w-AlN:Er with Er at 33.3% of cation sites, σ = 0, single SQS configuration, Al<sub>32</sub>Er<sub>16</sub>N<sub>48</sub> by r2SCAN+rVV10 (remark: this method missed its lab check) -> ε<sub>xx</sub>^∞ (x ⊥ c) 5.13, high-frequency dielectric constant parallel to the c axis 5.25
OH-covered SiO<sub>2</sub> (101) surface (α-cristobalite model) with 4.9 (Si-O)3Si-OH groups per nm², etch step F2(g) → F (near the surface, with no covalent bond to it) + F (on the site's own Si), with none of the surface's bonds parted, where F isn't free, but shares its unpaired electron with O, 2.1 Å away (the first reaction of F2 near the Si-O back bond of (*O)3SiF), 1.63 nm² supercell by r2SCAN+rVV10 (remark: this method missed its lab check on barriers; a lower path may exist; a spin crossing wasn't calculated; another bond may react more easily) -> intrinsic barrier from the adsorbed state 1.23 eV, transition-state energy vs. reactants at infinite separation 1.04 eV, overall barrier (largest rise from any state to a later one) 1.23 eV
HfSiO<sub>4</sub> (amorphous), reaction Hf-O + HCl → Hf-Cl + H-O of one molecule with one Hf-O bond, at one 1.95 Å bond picked for a low product, with the attacked Hf bonded to 6 O, and the leaving O to 2 Hf at an angle of 107° to the bond, in the product by r2SCAN+rVV10 (remark: a learned potential made the glass; other bonds change too; the molecule splits at another bond first; the attacked bond doesn't fully break) -> distance between the attacked Hf and the leaving O 2.11 angstrom, r(Hf_attacked–Cl_molecule) 2.54 angstrom, interatomic distance between the reacting molecule's Cl and the migrating H 3.90 angstrom, interatomic distance between the departing O and the migrating H 0.97 angstrom
gas-phase ion-pair process e⁻ + AlF<sub>2</sub>(NH<sub>2</sub>) → AlF<sub>2</sub>⁺ + NH<sub>2</sub>⁻ + e⁻ by ωB97M-V//ωB97X-D3(BJ) (remark: not checked against measurements) -> minimum energy thermochemically required for the reaction at 0 K 12.57 eV